DFT results

PdRh$_{2}$Sn$_{3}$Y$_{3}$ (P-62m)
functional: DFT-r2SCAN
real part of the dielectric constant at a wavelength of 633 nm: 4.0
ε″(633 nm): 20

SrSnF4 (P4/nmm)
functional: r2SCAN+rVV10
Sr-site V$_{zz}$: 3.36 ×10²¹ V/m²
asymmetry parameter η of the Sr EFG tensor: 0.00
absolute value of the nuclear quadrupole coupling constant of strontium: 24.8 MHz
position of the highest-frequency peak in the strontium NQR spectrum: 4.13 MHz
Sn-site V$_{zz}$: -27.7 ×10²¹ V/m²
asymmetry parameter η of the Sn EFG tensor: 0.00